{"compound": "otherwise H-covered Si0.25Ge0.75(001)-2×1, strained to the lattice of Si (−3.0%)", "system": "reaction SiHCl3(g) → SiHCl2* + Cl* (dissociative adsorption) at the two atoms of one dimer (bare Si and bare Si), 2.36 nm² cell", "method": "transition-state theory on HSE06-D3(BJ)//r2SCAN+rVV10 with a ωB97M-V cluster correction", "remark": "r2SCAN+rVV10 missed its lab check on barriers; a barrierless path may exist; one random arrangement of the alloy", "log10 r (r in s⁻¹ per free site), from the gas phase at 1 Torr and 300 °C": 2.8, "log10 r (r in s⁻¹ per free site), from the gas phase at 1 Torr and 400 °C": 2.6, "log10 r (r in s⁻¹ per free site), from the gas phase at 1 Torr and 500 °C": 2.4, "log10 of the rate constant in s⁻¹ from the adsorbed state at 300 °C": 9.4, "log10 of the rate constant in s⁻¹ from the adsorbed state at 400 °C": 9.8, "log10 of the rate constant in s⁻¹ from the adsorbed state at 500 °C": 10.0}
{"compound": "an interstitial N2 molecule in amorphous In-Zn oxide (In:Zn = 1:1)", "system": "at a site beside a void where it rests at charge 0 as an N2 molecule, with N bonded to Zn at 2.37 Å, and N bonded to Zn at 2.17 Å, Zn at 2.36 Å, Fermi level at the conduction band minimum, against N2 gas", "method": "HSE06 (relaxed in HSE06)", "remark": "a learned potential made the glass; not checked against measurements; without dispersion; one site in one model", "defect formation energy, q = 0 [eV]": 2.65}
{"compound": "amorphous In-Ga-Zn-O (In:Ga:Zn = 3:1:2)", "system": "Zn atom (bonded to 4 O; 3.66 Å from the defect) at interstitial H (charge -1; as a hydroxyl; nearest metals Ga at 2.4 Å, In at 2.6 Å, In at 2.7 Å, Zn at 3.3 Å and In at 3.6 Å)", "method": "DFT (r2SCAN)", "remark": "not checked against measurements; a learned potential made the glass; it may ionize in a larger cell; metals trap two of the electrons, and in HSE06 such forms are almost never as stable as charge +1; without the cell's charged background, about 0.2 eV higher per unit of positive charge; with the core hole its sign may differ", "initial-state chemical shift of the Zn 1s binding energy from its mean in the defect-free film [eV]": -0.01, "Zn 1s binding energy shift without final-state effects, relative to the same atom in the absence of the defect [eV]": -0.12}
{"compound": "a single K adatom on Cu(100)", "method": "DFT-PBEsol", "remark": "the same calculation in r2SCAN+rVV10 missed its lab check on metal adatoms", "adatom adsorption energy, E_ads = E(slab+atom) − E(slab) − E(atom) [eV]": -2.206}
{"compound": "pristine Ru(0001)", "system": "reaction HfCp(NMe2)3 → C11H22HfN3* + H* (by C-H scission; HfCp(NMe2)3 = (cyclopentadienyl)tris(dimethylamido)hafnium) at a full inhibitor layer of iodoethane (bound by EtI → C2H4* + I* + ½ H2; 2.5 per nm²), less one molecule per cell,, surface cell area 1.57 nm²", "method": "r2SCAN+rVV10", "QTAIM charge of the reacting C atom at the transition state [e]": -0.31, "QTAIM charge of the reacting H atom at the transition state [e]": -0.03}
{"compound": "reaction Me-amd* → CH3NC(CH3)NCH2* + H* on Ru/Si-terminated CsCl-type RuSi(110)", "system": "Me-amd: N,N'-dimethylacetamidinate", "method": "r2SCAN+rVV10//rev-vdW-DF2", "remark": "the same calculation in rev-vdW-DF2 missed its lab check", "ETS − EIS, with the adsorbed reactant as initial state [eV]": 1.07}
{"compound": "a polycrystalline CsCl-type NiAl interconnect line with no liner", "system": "trench twice as deep as wide, 295 K, diffuse walls, grains as long as the conductor is wide", "method": "r2SCAN + a Boltzmann-Landauer line model", "remark": "not checked against measurements; some of the line model's inputs missed their lab checks; the grain boundaries' resistance may not be converged; the grain boundaries' resistance may depend on the cell", "size-dependent resistivity at a trench width of 8 nm [μΩ·cm]": 22.2, "size-dependent resistivity at a trench width of 10 nm [μΩ·cm]": 18.9, "size-dependent resistivity at a trench width of 15 nm [μΩ·cm]": 14.4, "size-dependent resistivity at a trench width of 20 nm [μΩ·cm]": 12.2, "size-dependent resistivity at a trench width of 50 nm [μΩ·cm]": 8.03}
{"compound": "gallium antimonide (GaSb)", "space_group": "F-43m, cubic", "system": "coherent twin boundary with (111) as the twin plane, rotational twin, 3% compressive strain normal to the plane, including the work against the corresponding constant stress", "method": "PBEsol on r2SCAN geometries", "electron potential energy discontinuity at the fault, positive if higher on the cation-face side [eV]": -0.005}
{"compound": "melt-quenched amorphous InGaZnO4 (quench rate 270 K/ps)", "system": "O atom (bonded to 2 In, 1 Ga and 1 Zn; to 2 In and 1 Zn without the defect; 2.43 Å from the defect) at interstitial H (charge -1; as H on metal; nearest metals Zn at 1.7 Å, In at 2.0 Å, Zn at 2.1 Å, Ga at 2.7 Å and Ga at 3.4 Å)", "method": "HSE06 on r2SCAN geometries", "remark": "such values missed their lab check; a learned potential made the glass; usually not the lowest form at this charge", "¹⁷O NMR quadrupolar coupling parameter C_Q [MHz]": -1.04}
{"compound": "borosilicate glass with a 4:15 molar ratio of boron to silicon (model composition Si30B8O72)", "system": "one Ar atom, most stable site in a single supercell, center 3.39 Å from the nearest unperturbed host atom, shortest guest–host distance d(Ar–O) = 3.41 Å", "method": "r2SCAN on r2SCAN+rVV10 geometries", "remark": "not checked against measurements; the glass is a bond-switching model", "solution energy (relative to the free gas, negative if bound) [eV]": -0.09}
{"compound": "amorphous In-Ga-Zn-O (In:Ga:Zn = 3:2:1)", "system": "Ga atom (bonded to 4 O; 3.72 Å from the defect) at an O vacancy (charge 0; the missing O was bonded to 2 In and 1 Ga; nearest metals In at 1.7 Å, In at 1.8 Å, Ga at 2.4 Å, In at 3.0 Å and Ga at 3.4 Å)", "method": "DFT (r2SCAN)", "remark": "such values missed their lab check; a learned potential made the glass; the sign means little, as η is near 1", "nuclear quadrupole coupling constant C_Q of ⁷¹Ga [MHz]": -12.2, "η (EFG)": 0.97}
{"compound": "Al atom inserted into amorphous SnO2", "system": "net charge +3, mean of the cells", "method": "DD-PBE0 on r2SCAN geometries", "remark": "not checked against measurements; a learned potential made the glass; a lower path may be missing", "migration barrier over 10 Å from the lowest-energy site [eV]": 3.00}
{"compound": "clean, 2×1-reconstructed (001) face of silicon", "system": "band of the bend of SiH bonded to three Si (2 modes per cell) at the reacting site after the step BH3(g) → BH2* + H* (at neighbouring atoms of two dimers in one row (bare Si and bare Ge)), 2.4 nm² surface cell", "method": "r2SCAN+rVV10", "remark": "the product may have lower forms", "harmonic wavenumber of the lowest mode in the band [cm⁻¹]": 627, "upper end of the band's harmonic frequency range [cm⁻¹]": 634}
{"compound": "an isolated pair of neutral Ru and In atoms", "system": "lowest electronic state found, relative to the separate atoms", "method": "scalar-relativistic LDA", "remark": "not checked against measurements", "potential energy of interaction with the atoms 1.4 Å apart [eV]": 39.59, "potential energy of interaction with the atoms 1.5 Å apart [eV]": 24.83, "potential energy of interaction with the atoms 1.6 Å apart [eV]": 15.09, "potential energy of interaction with the atoms 1.8 Å apart [eV]": 4.098, "potential energy of interaction with the atoms 2 Å apart [eV]": -0.639, "potential energy of interaction with the atoms 2.2 Å apart [eV]": -2.436}
{"compound": "non-crystalline Ta2O5 with 4.7 surface OH groups per square nanometer", "system": "reaction O-H* + Mo(PhEt)2 → O-Mo(PhEt)(PhEt·H)* (Mo(PhEt)2 = bis(ethylbenzene)molybdenum), 1.27 nm² supercell, gas pressure 10 Pa", "method": "transition-state theory on r2SCAN+rVV10", "remark": "this method missed its lab check on sticking probabilities; a lower path may exist; crowded by its periodic images; one patch of a glass that a learned potential made; the path runs on past a lower product; the product can fall back, so it assumes a further step that takes 1 s; the slab has a lower form", "log10(net TOF / s⁻¹) at 150 °C, without competing reactions": -7.3, "log10(net TOF / s⁻¹) at 250 °C, without competing reactions": -8.1, "log10(net TOF / s⁻¹) at 350 °C, without competing reactions": -9.2, "log10(net TOF / s⁻¹) at 450 °C, without competing reactions": -10.0}
{"compound": "a-Ga-Zn-O (cation ratio Ga:Zn = 1:1)", "system": "O vacancy (charge +1; the missing O was bonded to 4 Zn; nearest metals Zn at 1.9 Å, Zn at 1.9 Å, Zn at 2.1 Å, Zn at 2.8 Å and Ga at 3.3 Å)", "method": "LAK on r2SCAN geometries", "remark": "not checked against measurements; a learned potential made the glass; this form is never the stable one in HSE06", "second-moment width √M2 of the full In, Ga and H ESR hyperfine envelope [mT]": 2.2, "root-mean-square width of the entire electron spin resonance spectrum arising from indium, gallium and hydrogen hyperfine interactions (neglecting the nucleus that broadens it most) [mT]": 1.2, "spin participation ratio (as a fraction of a cell of about 160 atoms)": 0.055}
{"compound": "4-layer stack of BN in Ab Bc Ab Bc stacking", "system": "stacking order: bottom → top, anions: uppercase", "method": "HSE06-D3(BJ) on r2SCAN+rVV10 geometries", "remark": "not checked against measurements", "potential step (top vacuum minus bottom vacuum) [mV]": 109.6, "vertical 2D polarization (up is positive) [pC/m]": 0.970}
{"compound": "clean NiSi(010) (Pnma setting, b the shortest axis)", "system": "Ga atom (in Cl2Ga; bonded to 2 Cl, and to 2 Si of the surface) of reacted GaCl3 (split into Cl2Ga (on Ni and Si) and Cl (on Si)), at a coverage of 0.89/nm²", "method": "RPBE ΔSCF on r2SCAN+rVV10 geometries", "remark": "its lab check passed, but had no case like this; the thin slab distorts; the surface is metastable, as it has a lower form; its calibration, in a metal, may not carry over; other products may be lower", "EB(Ga 2p3/2) (EF = 0, calibrated to one experimental line) [eV]": 1116.41}
{"compound": "HF on the (0001) surface of cobalt", "method": "rev-vdW-DF2", "internal F-H bond length of the adsorbate [Å]": 0.95}
{"compound": "ε1-copper germanide", "system": "(111) top surface, current along [10-1], single crystal, fully diffuse surfaces, setting with a < b", "method": "r2SCAN + a Boltzmann size-effect model", "remark": "not checked against measurements; its bulk resistivity comes from a calculation that missed its lab check", "electrical resistivity at T = 295 K for a square cross-section interconnect line with 5 nm width [μΩ·cm]": 29.4, "electrical resistivity at T = 295 K for a square cross-section interconnect line with 10 nm width [μΩ·cm]": 18.3, "electrical resistivity at T = 295 K for a square cross-section interconnect line with 20 nm width [μΩ·cm]": 12.8}
{"compound": "second transition state in the aqueous cleavage of the Si-N bond of SiF3-NH2 (a cluster model of silicon nitride) by HF with H3O⁺", "system": "3 further explicit waters, etchant at 1 mol/L, its parts already together, associative path; at this point: Si-O forms", "method": "B3LYP-D4/C-PCM", "length of the Si–N bond to the leaving group [Å]": 1.911, "imaginary frequency magnitude [cm⁻¹]": 47, "length of the partially formed Si-O bond [Å]": 2.966, "entering group–reaction centre–leaving group angle [degrees]": 81}
{"compound": "isolated neutral Na–Pb diatomic system", "system": "lowest state found, E(AB) − E(A) − E(B)", "method": "scalar-relativistic CCSD(T)", "remark": "not checked against measurements; lacks spin-orbit coupling, which matters here", "potential energy of interaction with the atoms 1.5 Å apart [eV]": 15.45, "potential energy of interaction with the atoms 1.6 Å apart [eV]": 10.61, "potential energy of interaction with the atoms 1.8 Å apart [eV]": 4.882, "potential energy of interaction with the atoms 2 Å apart [eV]": 1.924, "potential energy of interaction with the atoms 2.2 Å apart [eV]": 0.342, "potential energy of interaction with the atoms 2.4 Å apart [eV]": -0.490}
{"compound": "gas-phase EI fragmentation GeCl(NH2) + e⁻ → [Ge(NH2)]⁺ + Cl + 2e⁻", "method": "PBE0-D3(BJ)//ωB97X-D3(BJ)", "remark": "not checked against measurements", "0 K thermochemical limit for the reaction [eV]": 11.06}
{"compound": "alpha-quartz silica", "system": "native oxygen interstitial (O_i), charge +1, spin 1/2, about C1 symmetry, nucleus: Si with 4 O at 1.57 to 1.78 Å, 1.78 Å from the atom with the most spin", "method": "PBEsol on HSE06 geometries", "remark": "the isotropic part lacks core polarization", "isotropic ²⁹Si hyperfine parameter A_iso [MHz]": 11.6, "anisotropic ²⁹Si hyperfine constant b (A∥ = a + 2b) [MHz]": -0.67}